Within r2SCAN meta-GGA, Ge2 O6 Zr1 (space group #15) is found to have an optical dielectric constant of 3.25, a phonon contribution to the static permittivity of 5.27, a refraction index of 1.80, a refractive index anisotropy (Δn) of 0.063, a sub-bandgap reflectance of 0.082 and an optical polarizability of 13.1 Å³ per formula unit.
Within r2SCAN meta-GGA, Ga2 O6 Te1 Zn1 (space group #15) is found to have an optical dielectric constant of 4.32, a phonon contribution to the static permittivity of 10.7, a refraction index of 2.08, a refractive index anisotropy (Δn) of 0.118, a sub-bandgap reflectance of 0.123 and an optical polarizability of 15.1 Å³ per formula unit.
H7 Na5 O18 Se4 (space group #2) was studied in HSE06 hybrid DFT, where its optical dielectric constant equals 2.37, its refraction index equals 1.54, its refractive index anisotropy (Δn) equals 0.061, its sub-bandgap reflectance equals 0.045 and its optical polarizability equals 29.9 Å³ per formula unit.
Br4 Na2 Zn1 (space group #62) was studied in r2SCAN and r2SCAN+rVV10, where its optical dielectric constant equals 2.86, its phonon contribution to the static permittivity equals 2.09, its refraction index equals 1.69, its refractive index anisotropy (Δn) equals 0.036, its sub-bandgap reflectance equals 0.066 and its optical polarizability equals 18.3 Å³ per formula unit.
Within r2SCAN+U and HSE06, Sr3InCrO6 (space group R-3c) is found to have an optical dielectric constant of 3.87, a phonon contribution to the static permittivity of 8.63, a refraction index of 1.97, a refractive index anisotropy (Δn) of 0.138, a sub-bandgap reflectance of 0.106 and an optical polarizability of 17.7 Å³ per formula unit.
Within r2SCAN+U and HSE06, MnO2 (space group P42/m) is found to have an optical dielectric constant of 5.09, a phonon contribution to the static permittivity of 5.46, a refraction index of 2.26, a refractive index anisotropy (Δn) of 0.387, a sub-bandgap reflectance of 0.149 and an optical polarizability of 5.74 Å³ per formula unit. In experiments on MnO2 (phase not stated), the refractive index is 2.4.
Li$_2$C$_2$N$_8$·2H$_2$O (space group #2) was studied in HSE06 hybrid DFT, where its optical dielectric constant equals 2.46, its refraction index equals 1.57, its refractive index anisotropy (Δn) equals 0.273, its sub-bandgap reflectance equals 0.049 and its optical polarizability equals 13.8 Å³ per formula unit.
Within r2SCAN+U and HSE06, La2MoO5 (space group I4/m) (remark: has imaginary modes) is found to have an optical dielectric constant of 5.02, a refraction index of 2.24, a refractive index anisotropy (Δn) of 0.300, a sub-bandgap reflectance of 0.147, an optical polarizability of 16.7 Å³ per formula unit and a highest infrared-active longitudinal optical mode frequency of 715 cm^-1.